DFT results

trinickel aluminide (space group Pm-3m, #221), interstitial I atom, most stable site, I takes a site of Al and pushes that atom out, I next to 12 Ni, one Al atom moved from its own site to a site of Ni, host Ni displaced off the lattice sites / r2SCAN meta-GGA (remark: run without spin, though r2SCAN would give the crystal moments) / minimum I-Ni distance: 2.30 Å / distance from I to the nearest ideal Al lattice site (vacant): 0.32 Å / shortest I–V_Ni distance: 2.8 Å